DFT results

trigonal PdCaSeO6 in P312, #149 by r²SCAN (remark: signs depend on the cell's orientation) => piezoelectric charge constant (d14) 0.6 pC/N, piezoelectric charge constant (d22) -1.7 pC/N
triclinic V4O7F5 in P1, #1 by r2SCAN+U and HSE06 (remark: signs depend on the cell's orientation) => piezoelectric charge constant (d21) -6.7 pC/N, piezoelectric charge constant (d22) 2.2 pC/N, piezoelectric charge constant (d23) 2.4 pC/N, piezoelectric charge constant (d24) -29.7 pC/N, piezoelectric charge constant (d25) 15.7 pC/N, piezoelectric charge constant (d26) 21.8 pC/N
monoclinic GeSiON2 in Cm, #8 by r²SCAN (remark: signs depend on the cell's orientation) => piezoelectric charge constant (d31) -0.1 pC/N, piezoelectric charge constant (d32) -0.9 pC/N, piezoelectric charge constant (d33) 1.2 pC/N, piezoelectric charge constant (d35) 0.0 pC/N
wurtz-kesterite SnCdAg2S4 by r2SCAN+rVV10 and r2SCAN (remark: signs depend on the cell's orientation) => piezoelectric charge constant (d31) 0.5 pC/N, piezoelectric charge constant (d32) -1.2 pC/N, piezoelectric charge constant (d33) 0.4 pC/N, piezoelectric charge constant (d35) -18.5 pC/N
tetragonal magnesium mercury telluride (MgHg3Te4) in I-42m, #121 by r2SCAN+rVV10 and r2SCAN (remark: signs depend on the cell's orientation) => piezoelectric charge constant (d14) 4.7 pC/N, piezoelectric charge constant (d36) 4.8 pC/N
ZnFeSn2O6 in P1 by r2SCAN+U and HSE06 (remark: signs depend on the cell's orientation) => piezoelectric charge constant (d11) 0.6 pC/N, piezoelectric charge constant (d12) -0.8 pC/N, piezoelectric charge constant (d13) -1.4 pC/N, piezoelectric charge constant (d14) -3.6 pC/N, piezoelectric charge constant (d15) -9.4 pC/N, piezoelectric charge constant (d16) -2.0 pC/N
cubic bismuth iridium telluride (BiIrTe) in P213, #198 by r²SCAN (remark: signs depend on the cell's orientation) => piezoelectric charge constant (d14) -2.1 pC/N
Cu2HgSiSe4 in Pmn21 by r²SCAN (remark: signs depend on the cell's orientation) => piezoelectric charge constant (d15) -9.4 pC/N, piezoelectric charge constant (d24) -3.0 pC/N, piezoelectric charge constant (d31) -0.9 pC/N, piezoelectric charge constant (d32) -3.0 pC/N, piezoelectric charge constant (d33) 3.2 pC/N
huntite-type NdAl3B4O12 by r²SCAN (remark: signs depend on the cell's orientation) => piezoelectric charge constant (d11) -6.0 pC/N, piezoelectric charge constant (d14) 8.3 pC/N
cubic HfOS in P213, #198 by r²SCAN (remark: signs depend on the cell's orientation) => piezoelectric charge constant (d14) -9.4 pC/N
orthorhombic chromium zirconium oxide (Cr2ZrO8) in Pmn21, #31 by r²SCAN (remark: signs depend on the cell's orientation) => piezoelectric charge constant (d15) 1.5 pC/N, piezoelectric charge constant (d24) -4.7 pC/N, piezoelectric charge constant (d31) 1.0 pC/N, piezoelectric charge constant (d32) -5.0 pC/N, piezoelectric charge constant (d33) 4.5 pC/N
trigonal barium indium gallium fluoride (BaInGaF6) in P3m1, #156 by r²SCAN (remark: signs depend on the cell's orientation) => piezoelectric charge constant (d15) 1.2 pC/N, piezoelectric charge constant (d22) -23.2 pC/N, piezoelectric charge constant (d31) 0.8 pC/N, piezoelectric charge constant (d33) 27.6 pC/N
tetragonal cobalt manganese selenide (CoMnSe2) in P-4m2, #115 by r2SCAN+U+rVV10 and HSE06 (remark: signs depend on the cell's orientation) => piezoelectric charge constant (d15) 10.9 pC/N, piezoelectric charge constant (d31) 5.3 pC/N
tetragonal Al2SiSe in I-42d, #122 by r²SCAN (remark: signs depend on the cell's orientation) => piezoelectric charge constant (d14) 4.7 pC/N, piezoelectric charge constant (d36) 3.7 pC/N
monoclinic zirconium telluride (ZrTe5) in Cm, #8 by r2SCAN+rVV10 and r2SCAN (remark: signs depend on the cell's orientation) => piezoelectric charge constant (d11) -1.9 pC/N, piezoelectric charge constant (d12) -4.1 pC/N, piezoelectric charge constant (d13) -7.5 pC/N, piezoelectric charge constant (d15) -53.7 pC/N, piezoelectric charge constant (d24) -39.7 pC/N, piezoelectric charge constant (d26) -113 pC/N
Zn4B6O12S in I-43m by r²SCAN (remark: signs depend on the cell's orientation) => piezoelectric charge constant (d14) -0.7 pC/N
triclinic strontium cobalt rhodium oxide (SrCoRhO6) in P1, #1 by r2SCAN+U and HSE06 (remark: signs depend on the cell's orientation) => piezoelectric charge constant (d21) -0.6 pC/N, piezoelectric charge constant (d22) 0.3 pC/N, piezoelectric charge constant (d23) -0.3 pC/N, piezoelectric charge constant (d24) 0.9 pC/N, piezoelectric charge constant (d25) 5.3 pC/N, piezoelectric charge constant (d26) 1.8 pC/N
monoclinic CdCu2GeTeS3 in Cm, #8 by r²SCAN (remark: signs depend on the cell's orientation) => piezoelectric charge constant (d31) -0.2 pC/N, piezoelectric charge constant (d32) -2.6 pC/N, piezoelectric charge constant (d33) 3.3 pC/N, piezoelectric charge constant (d35) -0.7 pC/N
monoclinic bismuth vanadium oxide (BiVO4) in C2, #5 by r²SCAN (remark: signs depend on the cell's orientation) => piezoelectric charge constant (d14) 17.7 pC/N, piezoelectric charge constant (d16) 57.1 pC/N, piezoelectric charge constant (d21) 9.8 pC/N, piezoelectric charge constant (d22) 30.5 pC/N, piezoelectric charge constant (d23) 8.0 pC/N, piezoelectric charge constant (d25) 9.7 pC/N
Zn3GeTe2F6 in C2 by r²SCAN (remark: signs depend on the cell's orientation) => piezoelectric charge constant (d34) -0.4 pC/N, piezoelectric charge constant (d36) 4.1 pC/N
MgZnSeS in R3m by r²SCAN (remark: signs depend on the cell's orientation) => piezoelectric charge constant (d15) 3.5 pC/N, piezoelectric charge constant (d22) 1.7 pC/N, piezoelectric charge constant (d31) 1.5 pC/N, piezoelectric charge constant (d33) -3.1 pC/N
cubic silver niobium telluride (Ag3NbTe4) in P-43m, #215 by r2SCAN+rVV10 and r2SCAN (remark: signs depend on the cell's orientation) => piezoelectric charge constant (d14) -13.0 pC/N
monoclinic NbOBr2 in C2, #5 by r2SCAN+rVV10 and r2SCAN (remark: signs depend on the cell's orientation) => piezoelectric charge constant (d14) 1.1 pC/N, piezoelectric charge constant (d16) -1.4 pC/N, piezoelectric charge constant (d21) 8.9 pC/N, piezoelectric charge constant (d22) -32.6 pC/N, piezoelectric charge constant (d23) 3.6 pC/N, piezoelectric charge constant (d25) 2.2 pC/N
Ca2BiNbO6 in Cmc21 by r²SCAN (remark: signs depend on the cell's orientation) => piezoelectric charge constant (d15) -3.7 pC/N, piezoelectric charge constant (d24) -11.2 pC/N, piezoelectric charge constant (d31) -0.5 pC/N, piezoelectric charge constant (d32) 6.9 pC/N, piezoelectric charge constant (d33) -1.4 pC/N